Simulation summary

| crystal | case | theory | remark | activation barrier (from the adsorbed state) [eV] | transition-state energy (relative to the separated reactants) [eV] | reverse barrier [eV] | overall barrier (largest rise from any state to a later one) [eV] |
|---|---|---|---|---|---|---|---|
| otherwise H-saturated Si(110) | reaction Si2H6(g) → Si2H5* + H* (dissociative adsorption) at two top atoms that surface each other across a trough (bare Si and bare Si), slab model with a 1.25 nm² lateral cell | RPBE//r2SCAN+rVV10 | r2SCAN+rVV10 missed its lab check on barriers; a barrierless path may exist | 0.28 | 0.45 | 2.22 | 0.45 |